Computed values

formula  space group  case  method  remark  result
kotulskite (palladium monotelluride)  -  substitutional Cl on the Te site (Cl(Te)), 1-in-24 replacement  DFT (r2SCAN)  doubtful  near-Fermi-level density of states (DOS, window half-width ≈ 0.4 eV) 0.434 states/eV per atom
Rh5Zn  P4/mmm  (101) surface plane, film 7.8 angstroms in thickness  r²SCAN+D3(BJ)-ATM  -  γ_surf 2.57 J m-2
super-Cmcm indium antimonide  -  substitutional S on the Sb site (S(Sb)) (6-fold site), 1-in-12 replacement  DFT (PBEsol)  -  ΔE_sub -0.75 eV
CuSbTi  I4/mmm  (100) surface plane, film 11.6 angstroms in thickness  DFT (r2SCAN)  -  near-Fermi-level density of states (DOS, window half-width ≈ 0.2 eV) 0.558 states/eV per atom
ordered In0.2Ga0.2Al0.6Sb  Cm  (010) surface plane, film 8.8 angstroms in thickness  DFT (PBEsol)  -  calculated bandgap 0.68 eV
MgLa2Pt3Zn4  P-4m2  -  HSE12s  -  near-Fermi-level density of states (DOS, window half-width ≈ 0.4 eV) 0.445 states/eV per atom
Ga4Mn2Sc  I4/mmm  (101) surface plane, film 4.0 angstroms in thickness  DFT (PBEsol)  -  work function Φ 4.66 eV
CuK2S4V  Fddd  (100) surface plane, film 5.3 angstroms in thickness  DFT (r2SCAN)  -  average distance from each atom to its closest neighbor 2.402 Å; film thickness t from the outermost nuclear positions 6.870 Å; min. internuclear distance 2.108 Å
L12 Rh3Ta  -  substitutional Mo on the Rh site (Mo(Rh)), 1-in-24 replacement  r²SCAN+SOC  -  near-Fermi-level density of states (DOS, window half-width ≈ 0.4 eV) 0.587 states/eV per atom
Cl6In2KLa  R3  substitutional Se on the Cl site (Se(Cl)) (site 2 of 2), 1-in-18 replacement  DFT (PBEsol)  -  net magnetic moment of the simulation cell (spin only) 1 μ_B; maximum local spin moment 0.247 μ_B
Ni4Rh  I4/m  -  hybrid DFT (HSE06)  -  net magnetic moment μ 0.85 μB per atom
CMgSbSc2  P4/mmm  neutral Mg on the Sc site (Mg(Sc)), pure-element reservoirs, 30-atom supercell  DFT (r2SCAN)  -  ΔE_f 0.89 eV
MgAl2TiO6  R3  P substituting for O (site 1 of 2), 1 in 24  DFT (PBEsol)  -  calculated electronic gap between occupied and empty levels 0.668 eV
O6RuSnSr2  C2/m  -  DFT (r2SCAN)  -  near-Fermi-level density of states (DOS, window half-width ≈ 0.4 eV) 0.293 states/eV per atom; electron spin polarization in an energy window around E_F -99.35 %; maximum local spin moment 1.450 μ_B; E_mix (ref. SrSnO3 and SrRuO3, both Imma) 52.31 meV atom⁻¹
Nb9Ta2  C2/m  -  DFT (LDA)  -  near-Fermi-level density of states (DOS, window half-width ≈ 0.4 eV) 1.355 states/eV per atom
Fe6Ga6Hf  Immm  neutral vacancy on the Ga sublattice (V(Ga)) (site 2 of 3), simulation box of 26 atoms  DFT (r2SCAN)  -  mean outward NN displacement Δr around the defect -0.028 Å; greatest distance moved by any host atom 0.084 Å